[harmonic transition-state theory on r2SCAN+rVV10//rev-vdW-DF2] Langmuir–Hinshelwood step acac(a) + HCOOH(a) → Hacac(a) + HCOO(a) over Mo(321), Hacac: acetylacetone (enol), acac: acetylacetonate (remark: the same calculation in rev-vdW-DF2 missed its lab check on barriers; the barrier may be too low, as DFT didn't follow the whole path): log10(k_f/s⁻¹) at 200 °C, per site at unit coverages = 2.0, log10(k_f/s⁻¹) at 300 °C, per site at unit coverages = 3.6, log10(k_f/s⁻¹) at 400 °C, per site at unit coverages = 4.8, log10 of the backward rate constant in site⁻¹ s⁻¹ at 300 °C and unit coverages = 2.2
[harmonic transition-state theory on optB88-vdW//rev-vdW-DF2] the reaction Ru(Cp)* → Ru(cyclo[CCHCHCHCH])* + H* on Ru(0001) precovered with 3.9 O per nm², 1.02 nm² cell (remark: the same calculation in rev-vdW-DF2 missed its lab check on clean surfaces' barriers): log₁₀ of the forward rate constant k_f (s⁻¹) at 200 °C = 1.9, log₁₀ of the forward rate constant k_f (s⁻¹) at 300 °C = 3.6, log₁₀ of the forward rate constant k_f (s⁻¹) at 400 °C = 4.9, log10 of the backward rate constant in site⁻¹ s⁻¹ at 300 °C and unit coverages = 10.0